Computed values

ordered Na₀.₅Li₀.₅C (Imm2, orthorhombic) (+3% biaxial strain in the (010) plane, other dimensions held) was studied in PBE+D4 (remark: doubtful), where its lowest zone-centre optic mode frequency (negative when imaginary) equals 182.2 cm-1.

Within PBEsol, Sb₂S₂Te (I4/mmm, tetragonal) is found to have a lowest zone-centre optic mode frequency (negative when imaginary) of -63.30 cm-1.

ZrMo₃S₈ (Pmm2, orthorhombic) was studied in GFN1-xTB (tight binding) (remark: doubtful: it relaxed to a cell whose proportions differ from the given one's by over 8%), where its lowest zone-centre optic mode frequency (negative when imaginary) equals 22.20 cm-1.

Within PBEsol, LiAl (Fd-3m, cubic) (on the lattice of LiIn) is found to have a lowest zone-centre optic mode frequency (negative when imaginary) of 190.4 cm-1.